Computed values

At the r2SCAN+rVV10 level, a full inhibitor layer of trimethoxy(propyl)silane (bound by Si(nPr)(OMe)3 → SiC6H15O3* + ½ H2) on bare Ru(0001) (1.57 nm² cell, 1.9 molecules per nm²) shows a mean interatomic distance of the C-Ru bonds to the surface of 2.18 Å, a mean interatomic distance of the O-Ru bonds to the surface of 2.29 Å, a mean Bader charge of the largest adsorbed fragment of a molecule of -0.44 e and a shift in the slab cell's dipole moment on inhibitor coverage, relative to the uninhibited surface (positive end towards vacuum counted as positive) of 2.01 e Å.